DFT results

Within LDA, Rb<sub>2</sub>MnSnS<sub>4</sub> (space group I-42m, tetragonal) (remark: doubtful: it includes the strain energy of another functional's geometry) is found to have a ΔE<sub>f</sub> of -0.9 eV per atom.

Ba<sub>2</sub>SrIn<sub>2</sub>AsP<sub>3</sub> (space group Cm, monoclinic) was studied in r²SCAN+D3(BJ)-ATM+SOC (remark: doubtful: it includes the strain energy of another functional's geometry), where its ΔE<sub>f</sub> equals -1.0 eV per atom.